Computed values

compound, space group, case, method, result
(11-20) Zn5S2SeTe2 surface, R3m, film 6.0 angstroms in thickness, N12, electron affinity χ 3.22 eV
Bi4Pt2Rh, -, "(001) surface slab, with a thickness of about 12 Å, orientation given in the ordered crystal's own axes", hybrid DFT (HSE06), N(E) within ~0.2 eV of EF 0.462 states/eV per atom